1. orthorhombic Zn2PbO4 (Cmmm): DFT-r2SCAN formation energy from the elements -1.35 eV per atom
2. hexagonal Sc3PdGa5 (P-62m): HISS+SOC theoretical bandgap energy 0.00 eV
3. cubic Cu3N: AM05 lowest q = 0 optical phonon frequency ν_opt (minus sign if imaginary) 89.99 1/cm
4. MgSnP2 (I-42d): vdW-DF-cx formation energy from the elements -0.29 eV per atom